{"formula": "AlBiLa4Te2", "sg": "P4/mmm", "xc": "r2SCAN", "heat of formation [eV atom⁻¹]": -1.31}
{"formula": "As32BeMg15Si16", "sg": "P-4", "xc": "r²SCANh", "heat of formation [eV atom⁻¹]": -0.42}
{"formula": "Li2MgSiTe4", "sg": "I-4", "xc": "HSE06+D3", "heat of formation [eV atom⁻¹]": -0.70}
{"formula": "N9Zr7", "sg": "C2/m", "xc": "r2SCAN", "heat of formation [eV atom⁻¹]": -1.83}
{"formula": "BaN4Ti4", "sg": "Cmmm", "xc": "r2SCAN", "heat of formation [eV atom⁻¹]": -1.48}
{"formula": "N6Pb2Sc5Zr2", "sg": "P6_3/mmc", "xc": "r²SCAN+rVV10", "heat of formation [eV atom⁻¹]": -1.80}
{"formula": "B9CaLi", "sg": "P4/mmm", "xc": "r2SCAN", "heat of formation [eV atom⁻¹]": -0.40}
{"formula": "MgO6PbTe", "sg": "P-31c", "xc": "r²SCAN+rVV10", "heat of formation [eV atom⁻¹]": -1.51}
{"formula": "Al4C4Hf", "sg": "P-3m1", "xc": "r2SCAN", "heat of formation [eV atom⁻¹]": -0.40}
{"formula": "Hf2Rh3Sm", "sg": "P4/mmm", "xc": "r2SCAN", "heat of formation [eV atom⁻¹]": -0.89}
{"formula": "Cu12Ge5Se24Zn6Zr", "sg": "C2", "xc": "HSE06", "heat of formation [eV atom⁻¹]": -0.54}
{"formula": "F3K4", "sg": "R-3m", "xc": "r2SCAN", "heat of formation [eV atom⁻¹]": -2.47}